Task: estimate the rev-vdW-DF2 result for SiH3OC(CH3)(CHC(CH3)(O))* on Ir(100) (remark: a lower, chelated state may have been missed).
Answer: shortest bond from adsorbate C to surface Ir 2.14 Å, shortest bond from adsorbate O to surface Ir 2.01 Å, longest C-C bond length within the adsorbate 1.52 Å, longest C-O bond length within the adsorbate 1.43 Å, O-Si bond length within the adsorbate 1.71 Å and longest Si-H bond length within the adsorbate 1.49 Å